Sb3In2GaSe6Te3, atomically thin sheet by GGA-PBE => computed band gap 0.53 eV
Ba3ScVO6 [C2/c] by PBE+U => lattice parameter a 9.644 Å, b 10.35 Å, c 7.043 Å, lattice angle β of the conventional cell 96.50 deg
fcc In by GGA-PBE => DOS within ~0.2 eV of EF 0.438 states/eV per atom, average Fermi velocity 14.54 10⁵ m/s, energy relative to bcc -14.61 meV atom⁻¹
La2Rh2Cd [P4/mbm, #127] by PET-OMAD-S (machine-learned potential) => volume 22.5 Å³/atom